DFT results

Within HSE06, triclinic Ag1 Al1 Ge1 S4 in P1 is found to have a median photon energy of the optical transitions of 6.876 eV.
Within SCAN, trigonal Bi1 Cl6 Mg1 Rb1 in P312 (under an applied pressure of 4.5 GPa) is found to have a median photon energy of the optical transitions of 8.876 eV.
Within r2SCANh, orthorhombic As1 Ir1 Te1 in Pca21 (-0.75% axial strain in the [010] direction) is found to have a median photon energy of the optical transitions of 4.418 eV.
monoclinic Ag1 In1 Te2 in P21 was studied in GW (G0W0@HSE06), where its median photon energy of the optical transitions equals 3.917 eV.
Within G0W0+BSE, tetragonal Ge1 O4 Sn1 in I-4 is found to have a median photon energy of the optical transitions of 9.769 eV.
trigonal Nb2 O6 Sr1 in P-31m was studied in PBEsol, where its median photon energy of the optical transitions equals 7.454 eV.
Within rev-vdW-DF2, orthorhombic B3 N2 P1 in Fmm2 (under an applied pressure of 1 GPa) is found to have a median photon energy of the optical transitions of 4.160 eV.
Within r²SCAN, SrCa2WN4 in Pmn21 is found to have a median photon energy of the optical transitions of 6.534 eV.
monoclinic Ge2 S3 Te1 in C2 (-1% axial strain in the [010] direction) was studied in r²SCAN, where its median photon energy of the optical transitions equals 5.203 eV, its elastic strain energy equals 0.294 meV atom⁻¹ and its uniaxial tensile stress (negative in compression) equals -0.251 GPa.
Within HSE06, monoclinic Cd1 Li2 S2 Se2 Si1 in Cc is found to have a median photon energy of the optical transitions of 7.397 eV.
tetragonal Cl6 I1 P1 in P-421m (under an applied pressure of 2 GPa) was studied in r2SCAN+D3(BJ), where its median photon energy of the optical transitions equals 8.214 eV.
Within PBEsol, RbTaF6 in R-3m is found to have a median photon energy of the optical transitions of 12.34 eV.